DFT results

With EAM (force field), we obtain for TaPt₄Ni₄ (I4/mmm) a second-order elastic constant C44 of 84.51 GPa, a VRH Poisson's ratio of 0.366, a polycrystalline longitudinal sound velocity of 4.239 km/s, a polycrystalline transverse sound velocity of 1.947 km/s and a Debye temperature (elastic) of 275.6 K.

With PET-OMat-S (machine-learned potential), we obtain for Ta5Cr4Mo (P4/mmm) a second-order elastic constant C44 of 46.71 GPa, a VRH Poisson's ratio of 0.367, a polycrystalline longitudinal sound velocity of 4.753 km/s, a polycrystalline transverse sound velocity of 2.175 km/s and a Debye temperature (elastic) of 294.1 K.